Computed values

Compound; Symmetry; System; Method; Remark; Result
InAl7N8; Cm; K on In's site, an ordered alloy; HSE; this charge state isn't settled; "distance from the K atom to its nearest neighbour, N (charge -2) 2.34 Å; displacement of the K atom from the lattice site (charge -2) 0.17 Å"
wurtzite gallium nitride; -; interstitial K; r²SCAN; -; distance from the K atom to its nearest neighbour, N (charge +1) 2.24 Å